formula, system, theory, remark, "d(H_ads–N_surf), shortest [Å]", net Bader charge of the adsorbed molecule [e]
"a-Si2N2O surface with 1.7 NH2 nm⁻², 3.4 OH nm⁻² and 3.4 NH nm⁻²", "tricarbonyl(trimethylenemethane)ruthenium adsorbed, 1.18 nm² supercell", r²SCAN+rVV10, one patch of a glass that a learned potential made; the slab has a lower form, 2.39, 0.00